Computed values

* NaAc(CN$_{2}$)$_{2}$ (I422): r²SCAN 6d orbital population per Ac atom (occupied states) 1.2, VBM-referenced center of mass of the occupied Ac 6d partial DOS -3.48 eV, 5f orbital population per Ac atom (occupied states) 0.4, VBM-referenced center of mass of the occupied Ac 5f partial DOS -2.93 eV, 2p orbital population per C atom (occupied states) 1.9, VBM-referenced center of mass of the occupied C 2p partial DOS -4.62 eV
* GaSnBr$_{3}$ (R3c): r2SCAN+rVV10 4p orbital population per Br atom (occupied states) 5.3, VBM-referenced center of mass of the occupied Br 4p partial DOS -2.07 eV
* BaCu2AlS4 (I222): r²SCAN 5p orbital population per Ba atom (occupied states) 6.0, barycentre of the filled part of the Ba 5p band referenced to the Fermi energy -11.91 eV, 3d orbital population per Cu atom (occupied states) 9.6, barycentre of the filled part of the Cu 3d band referenced to the Fermi energy -2.06 eV, 3p orbital population per Al atom (occupied states) 1.7, 3p orbital population per S atom (occupied states) 5.0
* vanadium tetrafluoride (VF$_{4}$) (I4/mmm): r2SCAN+U+rVV10 3d orbital population per V atom (occupied states) 2.7, VBM-referenced center of mass of the occupied V 3d partial DOS -3.82 eV, 2p orbital population per F atom (occupied states) 5.5, VBM-referenced center of mass of the occupied F 2p partial DOS -3.88 eV
* Ba3YU2O9 (Cm): r2SCAN+U 5f orbital population per U atom (occupied states) 2.7, VBM-referenced center of mass of the occupied U 5f partial DOS -2.31 eV, 2p orbital population per O atom (occupied states) 4.9, VBM-referenced center of mass of the occupied O 2p partial DOS -4.35 eV
* V$_{8}$Ga$_{41}$ (R$\bar{3}$): r²SCAN 3d orbital population per V atom (occupied states) 4.2, barycentre of the filled part of the V 3d band referenced to the Fermi energy -1.92 eV, 4s orbital population per Ga atom (occupied states) 1.1, barycentre of the filled part of the Ga 4s band referenced to the Fermi energy -6.35 eV, 4p orbital population per Ga atom (occupied states) 2.0, barycentre of the filled part of the Ga 4p band referenced to the Fermi energy -4.10 eV
* CaAu$_{3}$Ge (P4/nmm): r²SCAN 5d orbital population per Au atom (occupied states) 9.7, barycentre of the filled part of the Au 5d band referenced to the Fermi energy -4.83 eV, 4s orbital population per Ge atom (occupied states) 1.6, barycentre of the filled part of the Ge 4s band referenced to the Fermi energy -9.28 eV, 4p orbital population per Ge atom (occupied states) 3.4, barycentre of the filled part of the Ge 4p band referenced to the Fermi energy -3.69 eV
* Pb$_{3}$In$_{2}$Cl$_{8}$ (C2/m): r2SCAN+rVV10 3p orbital population per Cl atom (occupied states) 5.4, VBM-referenced center of mass of the occupied Cl 3p partial DOS -2.88 eV
* ZnZr$_{8}$N$_{4}$ (I4/m): r²SCAN 3d orbital population per Zn atom (occupied states) 9.9, barycentre of the filled part of the Zn 3d band referenced to the Fermi energy -6.85 eV, 4d orbital population per Zr atom (occupied states) 2.8, barycentre of the filled part of the Zr 4d band referenced to the Fermi energy -2.26 eV, 2p orbital population per N atom (occupied states) 4.0, barycentre of the filled part of the N 2p band referenced to the Fermi energy -5.05 eV
* YPt$_{2}$CuSi$_{2}$ (P$\bar{3}$m1): r²SCAN 4d orbital population per Y atom (occupied states) 2.1, barycentre of the filled part of the Y 4d band referenced to the Fermi energy -2.97 eV, 5d orbital population per Pt atom (occupied states) 9.0, barycentre of the filled part of the Pt 5d band referenced to the Fermi energy -4.54 eV, 3d orbital population per Cu atom (occupied states) 9.7, barycentre of the filled part of the Cu 3d band referenced to the Fermi energy -3.42 eV
* AgPdO(PO$_{4}$) (P$\bar{1}$): r²SCAN 4d orbital population per Ag atom (occupied states) 9.8, VBM-referenced center of mass of the occupied Ag 4d partial DOS -1.76 eV, 4d orbital population per Pd atom (occupied states) 8.0, VBM-referenced center of mass of the occupied Pd 4d partial DOS -4.01 eV, 3p orbital population per P atom (occupied states) 1.1, VBM-referenced center of mass of the occupied P 3p partial DOS -6.34 eV
* TlBi$_{2}$GaO$_{6}$ (R3): r²SCAN 6s orbital population per Tl atom (occupied states) 0.8, VBM-referenced center of mass of the occupied Tl 6s partial DOS -5.80 eV, 6p orbital population per Tl atom (occupied states) 0.8, VBM-referenced center of mass of the occupied Tl 6p partial DOS -3.57 eV, 6s orbital population per Bi atom (occupied states) 1.7, VBM-referenced center of mass of the occupied Bi 6s partial DOS -8.13 eV